ZnNiPd2 (Fm-3m), silver incorporated on the palladium sublattice (Ag_Pd), on 1 of 16 sublattice sites by DFT-r2SCAN => average distance from the impurity site to the 8 nearest atoms 2.620 Å
AuSr8P5 (I-4), oxygen incorporated on the phosphorus sublattice (O_P) (site 2 of 2), on 1 of 10 sublattice sites by DFT-r2SCAN (remark: doubtful: the result may have an error that comes from the set-up or the analysis) => average distance from the impurity site to the 8 nearest atoms 3.127 Å
reidite (ZrSiO4) (I41/a), Ir substituting for Zr, 1 in 8 by DFT-r2SCAN (remark: doubtful: the cells may differ in a second way, such as a distortion that only some of them made, so their differences needn't come from the stated change) => average distance from the impurity site to the 8 nearest atoms 2.247 Å
magnesium metasilicate perovskite, tungsten incorporated on the magnesium sublattice (W_Mg), on 1 of 8 sublattice sites by DFT-HSE06 (remark: doubtful: the cells may differ in a second way, such as a distortion that only some of them made, so their differences needn't come from the stated change) => average distance from the impurity site to the 8 nearest atoms 2.252 Å
PtRh2Sc3 (P4/mmm), titanium incorporated on the scandium sublattice (Ti_Sc) (next to 4 Pt and 4 Rh), 3.7% Ti doping by DFT-r2SCAN => average distance from the impurity site to the 8 nearest atoms 2.718 Å, relative change in mean atomic volume -0.406 %
PbCsCO3F (P-6m2), tin incorporated on the lead sublattice (Sn_Pb), on 1 of 6 sublattice sites by DFT-r2SCAN (remark: doubtful: the cell's symmetry or starting geometry may have kept it from a lower structure) => average distance from the impurity site to the 8 nearest atoms 2.634 Å
tetragonal zircon bismuth vanadate (I41/amd), silicon incorporated on the bismuth sublattice (Si_Bi), on 1 of 6 sublattice sites by DFT-r2SCAN (remark: doubtful: the result may have an error that comes from the set-up or the analysis) => average distance from the impurity site to the 8 nearest atoms 2.229 Å